First-principles data

compound; symmetry; case; method; remark; result
As2Se3 in non-crystalline form; -; one triplet O2 molecule; PBE0-D3(BJ) on r²SCAN+rVV10 geometries; "not checked against measurements; a learned potential made the glass; the search can miss sites where the gas takes an electron or reacts"; dissolution energy at the most favourable site (referenced to the free gas, negative for binding, 5-cell median) -0.09 eV
ordered GeSe0.75S0.25; P-1; Li interstitial, an ordered alloy; DD-RSH-CAM + a hydrogenic model with r²SCAN's band mass; "a lower state may be missing; this method missed its lab check"; "E(0/+1) - E_VBM 1.40 eV; donor ionization energy (0/+1) 0.01 eV"
wurtzite ZnO; P63mc; H interstitial adjacent to Ag substituting for Zn, charge +1, spin 1/2, about Cs symmetry, nucleus: Zn with 4 O at 1.96 to 2.01 Å, 3.76 Å from the atom with the most spin; PBEsol on HSE06 geometries; "sensitive to the k-mesh; the isotropic part lacks core polarization"; "a_iso(⁶⁷Zn) -2.23 MHz; ⁶⁷Zn dipolar hyperfine coupling T (A∥ = a_iso + 2T) 1.50 MHz"
aqueous oxidation of the Si-Si bond of SiH(OH)-SiH2 in the ring SiH(OH)(SiH2)5 (a cluster model of amorphous silicon) by peracetic acid; -; 3 further explicit waters, etchant at 1 mol/L, multistep oxidation; ωB97M-V/C-PCM//B3LYP-D4; "this method missed its lab check; in ωB97M-V/SMD it lies below a neighboring minimum, so is no barrier from that side"; free energy of activation from the separated reactants to the first transition state at 25 °C (Si–O bond formation with 2 hydrogen transfers) 75.8 kJ mol⁻¹
polar orthorhombic (Pca21) Hf0.5Zr0.5O2 with Sc on 3.12% of the cation sites and F on 1.56% of the anion sites; -; stress-free, one quasi-random Zr16Hf15ScO63F cell; r2SCAN meta-GGA; not checked against measurements; "a-axis lattice parameter 5.265 Å; b 5.050 Å; lattice constant c 5.081 Å"
reaction Al(CH3CH(CH2)CH3)3(g) + Ru(EtCp)2(g) → RuAl(s) + 7/4 EtCpH(g) + 3 CH3C(CH2)CH3(g) + 7/8 C2H4(g); -; EtCpH: 1-ethylcyclopentadiene; rev-vdW-DF2; this method missed its lab check, putting depositions too far uphill; "ΔE_el for the reaction 1.19 eV; reaction Gibbs energy at 200 °C with all gaseous species at partial pressures of 1 bar -2.03 eV; reaction Gibbs energy at 300 °C with all gaseous species at partial pressures of 1 bar -2.65 eV; reaction Gibbs energy at 400 °C with all gaseous species at partial pressures of 1 bar -3.26 eV"
Ru(0001), with a quarter layer of O in hcp hollows (2×2); -; band of the torsion of CH3 bonded to N (3 modes per cell) at the reacting site after the step Hf(NMe2)4 → Hf(NMe2)3* + NMe2*, 1.0 nm² cell; r²SCAN+rVV10; "not checked against measurements; the product may have lower forms"; per-cell infrared absorption intensity for light polarized normal to the surface 3.9 km/mol
4H-SiC; -; Si-on-C antisite adjacent to Al substituting for Si, 4H polytype, charge 0, spin 1/2, on the quasi-cubic site of C and the quasi-cubic site of Si, about C3v symmetry, nucleus: Si with 4 C at 1.90 Å, 3.2 Å from the atom with the most spin; HSE06 hybrid DFT; the isotropic part lacks core polarization; "²⁹Si Fermi contact term -24.4 MHz; axial spin-dipolar term b of the ²⁹Si A-tensor (A∥ = a_iso + 2b) -0.32 MHz"